1. Ni₅Pd (space group P4/mmm), spin-polarized, FM: DFT-r2SCAN D(E) averaged from about 0.2 eV below to about 0.2 eV above E_F 1.277 states/eV per atom, spin polarization near the Fermi level -76.30 %, max. atomic spin moment m_s 0.811 μB
2. TaW₆Cu (space group P4/mmm): optB88-vdW+SOC D(E) averaged from about 0.2 eV below to about 0.2 eV above E_F 0.648 states/eV per atom
3. C₅H₈Te₃ (space group C2/c), pressurized to 4 GPa: GW (G₀W₀@r2SCAN) theoretical smallest valence-to-conduction band gap at the same k-point 1.371 eV
4. Zr₃Si₄C₇ (space group R3m): SOGGA hole eff. mass (directional harmonic avg.) 1.652 m₀